DFT results

Crystal	Space group	System	Method	Remark	Result
tetragonal sodium lanthanum disulfide	P4/mmm	-	HSE06	-	calculated direct gap E_g^dir 1.58 eV; theoretical density 3.79 g/cc; energy above the convex hull of competing phases 78 meV/atom
tetragonal U2RuC2	I4/mmm	-	r2SCAN	-	theoretical density 13.41 g/cc; energy above the convex hull of competing phases -53 meV/atom; crystal binding energy relative to isolated atoms 6.82 eV atom⁻¹; DOS at E_F 0.52 per eV per atom
Mn10Fe10B19	P1	-	r2SCAN	-	theoretical density 6.70 g/cc; energy above the convex hull of competing phases 30 meV/atom; crystal binding energy relative to isolated atoms 5.40 eV atom⁻¹; DOS at E_F 0.42 per eV per atom
Na3Al5P6	P31m	-	HSE06	-	calculated direct gap E_g^dir 2.62 eV
orthorhombic La2MnO4	Cmce	-	r2SCAN	-	cell volume per atom 15 Å^3/atom
trigonal GaHfS3	P3m1	-	DD-r²SCANH with spin-orbit coupling	-	DD-r²SCANH direct–fundamental gap difference E_g,dir − E_g 0.94 eV
orthorhombic FeInF6	Imma	-	r²SCAN+U	-	formation energy from the elements -2.7 eV atom⁻¹
hexagonal molybdenum(III) iodide	P63/mcm	-	r²SCAN+U+rVV10	-	theoretical density 5.28 g/cc
LiTiIn2	P4/mmm	-	r2SCAN	-	bulk modulus B 64 GPa
monoclinic Ba2CoNbO6	C2/c	-	r²SCAN+U	-	calculated electronic band gap 1.5 eV
rhombohedral Na3Cd2Cl7	R-3m	-	HSE06+D3	-	calculated direct gap E_g^dir 4.46 eV; theoretical density 2.96 g/cc; energy above the convex hull of competing phases 82 meV/atom
monoclinic lithium metavanadate	C2/m	spin polarization neglected	r²SCAN+U	-	cell volume per atom 12 Å^3/atom
hexagonal Gd2CuSb2	P63/mmc	-	r2SCAN	-	theoretical density 8.10 g/cc; energy above the convex hull of competing phases 64 meV/atom; crystal binding energy relative to isolated atoms 4.42 eV atom⁻¹; DOS at E_F 0.40 per eV per atom
TiVO3	R-3	-	r2SCAN	-	highest magnetic moment on any atom 1.86 μ_B; saturation magnetic polarisation J_s 0.00 T; energy advantage of parallel spin alignment over the best alternative arrangement -286 meV per magnetic atom
tetragonal K4NiGe4	I-4	-	HSE06	-	calculated electronic band gap 0.4 eV
rhombohedral CaLaFe2O6	R-3	-	r²SCAN+U	-	theoretical density 5.60 g/cc; energy above the convex hull of competing phases 4 meV/atom
orthorhombic RbAlTi2O6	Immm	-	r²SCAN+rVV10	-	formation energy from the elements -3.2 eV atom⁻¹
triclinic BaCaCo4O7	P1	-	r²SCAN+U	-	net magnetization 0.0 μB/atom
orthorhombic strontium dichromate	Cmme	spin polarization neglected	r2SCAN	-	modulus of rigidity (G) 12 GPa; tensile modulus 31 GPa
orthorhombic CoRh	Pmma	-	PBEsol	-	highest magnetic moment on any atom 1.62 μ_B; saturation magnetic polarisation J_s 0.00 T; modulus of the electron spin polarization P(E_F) 0.0 %; energy advantage of parallel spin alignment over the best alternative arrangement -25 meV per magnetic atom
cubic NaMn3Ge4O12	Im-3	-	r2SCAN	the magnetic order is undecided	highest magnetic moment on any atom 3.87 μ_B; saturation magnetic polarisation J_s 0.28 T; modulus of the electron spin polarization P(E_F) 32 %; energy advantage of parallel spin alignment over the best alternative arrangement -7 meV per magnetic atom
tetragonal CsRbCl2	P4/mmm	-	r²SCAN+rVV10	-	static dielectric constant 7
monoclinic KAgAuP3	Cc	-	HSE06	-	calculated direct gap E_g^dir 1.52 eV
rhombohedral La5Mg	R32	-	r2SCAN	-	formation energy from the elements 0.0 eV atom⁻¹